compound, space group, system, method, defect formation energy [eV]
Sr2Zn3InAl4, P-4m2, "v_Zn[0] (4-fold site), 30-atom supercell, referenced to the pure elements", r²SCAN, 1.17
ordered AlP0.25As0.25Sb0.5, Amm2, "v_As[0], 48-atom supercell, referenced to the pure elements", PET-OMat-S (machine-learned potential), 3.43